First-principles data

PdSi [Pnma], free-standing 0.52 nm thick (010) film, 3 atomic layers, 300 K, current along [100]; PBEsol on rescaled r2SCAN geometries (remark: not checked against measurements); ballistic conductance per unit width at E − EF = -0.2 eV 2.04 G₀/nm; ballistic conductance per unit width at E − EF = -0.1 eV 2.22 G₀/nm; ballistic conductance per unit width at E − EF = +0.1 eV 2.72 G₀/nm; ballistic conductance per unit width at E − EF = +0.2 eV 3.41 G₀/nm
MoSi2 [No. 139], freestanding 2.27 nm (110) film, conduction along [1-1-1] at 300 K, 10 atomic planes thick; PBEsol on rescaled r2SCAN geometries (remark: not checked against measurements); ballistic conductance per unit width at E − EF = -0.2 eV 6.00 G₀/nm; ballistic conductance per unit width at E − EF = -0.1 eV 6.01 G₀/nm; ballistic conductance per unit width at E − EF = +0.1 eV 8.69 G₀/nm; ballistic conductance per unit width at E − EF = +0.2 eV 7.97 G₀/nm
TiSi2 [No. 70], freestanding 1.24 nm (010) film, a < b < c, 18 atomic layers thick, both surfaces Si-terminated and cut 0.72 Å above the next Ti layer, ordered O adlayer of 4.9 atoms/nm² on the top surface, transport along [100] at 300 K; r²SCAN (remark: not checked against measurements); Sharvin conductance per unit width 8.38 G₀/nm; ballistic Landauer conductance per cross-sectional area G/A 0.526 ×10¹⁵ S/m²; ballistic conductance per unit area relative to bulk 0.786; conductivity ratio σ/σ_bulk assuming equal, constant relaxation times 0.563; ballistic conductance relative to the clean film along the same crystal direction 0.909
Ir [No. 225], freestanding 3.11 nm (111) film, 14 layers of atoms, upper face decorated with ordered nitrogen adatoms (7.8 nm⁻²), J ∥ [1-21], T = 300 K; r²SCAN (remark: not checked against measurements; the adsorbed layer is unstable against desorbing as molecules); ballistic conductance per unit width at E − EF = -0.2 eV 60.0 G₀/nm; ballistic conductance per unit width at E − EF = -0.1 eV 60.9 G₀/nm; ballistic conductance per unit width at E − EF = +0.1 eV 59.8 G₀/nm; ballistic conductance per unit width at E − EF = +0.2 eV 58.6 G₀/nm
ScAl [No. 221], freestanding 2.87 nm (100) film, thickness 17 atomic layers, two Al-terminated surfaces, T = 300 K, I ∥ [010]; RPBE on rescaled r2SCAN geometries (remark: not checked against measurements); ballistic conductance per unit width at E − EF = -0.2 eV 15.3 G₀/nm; ballistic conductance per unit width at E − EF = -0.1 eV 14.8 G₀/nm; ballistic conductance per unit width at E − EF = +0.1 eV 13.6 G₀/nm; ballistic conductance per unit width at E − EF = +0.2 eV 14.4 G₀/nm
TaSi2 [P6222], free-standing 0.43 nm thick (10-11) film, 11 atomic layers, both faces Si-terminated and cut 0.67 Å above the next Si layer, 300 K, current along [1-210]; PBEsol on rescaled r2SCAN geometries (remark: not checked against measurements; functionals differ widely on its moments); ballistic conductance per unit width at E − EF = -0.2 eV 2.13 G₀/nm; ballistic conductance per unit width at E − EF = -0.1 eV 1.88 G₀/nm; ballistic conductance per unit width at E − EF = +0.1 eV 1.78 G₀/nm; ballistic conductance per unit width at E − EF = +0.2 eV 1.75 G₀/nm
NbAs [No. 109], freestanding 1.73 nm (100) film, conduction along [010] at 300 K, 10 atomic planes thick; PBEsol on rescaled r2SCAN geometries (remark: not checked against measurements; functionals differ widely on its moments; very sensitive to the Fermi level); Sharvin conductance per unit width 4.12 G₀/nm; ballistic Landauer conductance per cross-sectional area G/A 0.186 ×10¹⁵ S/m²; ballistic conductance per unit area relative to bulk 3.42; conductivity ratio σ/σ_bulk assuming equal, constant relaxation times 1.35
Pt2Al3 [No. 164], freestanding 1.48 nm (01-12) film, conduction along [2-1-10] at 300 K, 21 atomic planes thick; RPBE on rescaled r2SCAN geometries (remark: not checked against measurements); ballistic conductance per unit width at E − EF = -0.2 eV 9.63 G₀/nm; ballistic conductance per unit width at E − EF = -0.1 eV 10.2 G₀/nm; ballistic conductance per unit width at E − EF = +0.1 eV 7.85 G₀/nm; ballistic conductance per unit width at E − EF = +0.2 eV 7.21 G₀/nm
Al3Hf [No. 139], freestanding 1.17 nm (112) film, D0₂₂ structure, 5 atomic layers, 300 K, current along [11-1]; RPBE on rescaled r2SCAN geometries (remark: not checked against measurements); Sharvin conductance per unit width 6.35 G₀/nm; ballistic Landauer conductance per cross-sectional area G/A 0.414 ×10¹⁵ S/m²; ballistic conductance per unit area relative to bulk 0.873; conductivity ratio σ/σ_bulk assuming equal, constant relaxation times 0.561
Al3Zr [No. 139], freestanding 0.71 nm (110) film, D0₂₃, 5 layers, double-sided Al termination, 300 K, conduction along [1-10]; PBEsol on rescaled r2SCAN geometries (remark: not checked against measurements); Sharvin conductance per unit width 4.03 G₀/nm; ballistic Landauer conductance per cross-sectional area G/A 0.443 ×10¹⁵ S/m²; ballistic conductance per unit area relative to bulk 1.02; conductivity ratio σ/σ_bulk assuming equal, constant relaxation times 0.517
CoSi [No. 198], freestanding 1.1 nm (100) film, 20 at. layers, each face Co/Si-term. and cut 0.87 Å above next Co/Si layer, ordered Cl(ads) on top face, 5.2 at./nm², T = 300 K, I ∥ higher-conductance in-plane <100>; PBEsol on rescaled r2SCAN geometries (remark: not checked against measurements; functionals differ widely on its moments); Sharvin conductance per unit width 3.71 G₀/nm; ballistic Landauer conductance per cross-sectional area G/A 0.262 ×10¹⁵ S/m²; ballistic conductance per unit area relative to bulk 3.46; conductivity ratio σ/σ_bulk assuming equal, constant relaxation times 2.44; ballistic conductance relative to the clean film along the same crystal direction 0.738
NbP [No. 109], freestanding 0.66 nm (112) film, 6-atomic-layer slab with inequivalent surfaces, ordered O overlayer adsorbed on the Nb-terminated top at a coverage of 3.4 atoms nm⁻², current in the [1-10] direction at 300 K; PBEsol on rescaled r2SCAN geometries (remark: not checked against measurements); ballistic conductance per unit width at E − EF = -0.2 eV 1.96 G₀/nm; ballistic conductance per unit width at E − EF = -0.1 eV 1.93 G₀/nm; ballistic conductance per unit width at E − EF = +0.1 eV 2.09 G₀/nm; ballistic conductance per unit width at E − EF = +0.2 eV 2.70 G₀/nm
WC [No. 187], freestanding 0.71 nm (0001) film, 5-atomic-layer slab, W termination on both surfaces, ordered H overlayer adsorbed on the upper one at a coverage of 6.8 atoms/nm², 300 K, current ∥ [11-20]; PBEsol on rescaled r2SCAN geometries (remark: not checked against measurements); Sharvin conductance per unit width 6.33 G₀/nm; ballistic Landauer conductance per cross-sectional area G/A 0.694 ×10¹⁵ S/m²; ballistic conductance per unit area relative to bulk 2.29; conductivity ratio σ/σ_bulk assuming equal, constant relaxation times 1.78; ballistic conductance relative to the clean film along the same crystal direction 1.10
TaP [No. 109], freestanding 0.57 nm (001) film, 4 atomic layers thick, inequivalent surfaces, Ta-terminated top covered by an ordered nitrogen overlayer at 9 atoms nm⁻², T = 300 K, current ∥ the less conductive in-plane ⟨100⟩ axis; r²SCAN (remark: not checked against measurements); ballistic conductance per unit width at E − EF = -0.2 eV 5.09 G₀/nm; ballistic conductance per unit width at E − EF = -0.1 eV 5.46 G₀/nm; ballistic conductance per unit width at E − EF = +0.1 eV 4.35 G₀/nm; ballistic conductance per unit width at E − EF = +0.2 eV 3.76 G₀/nm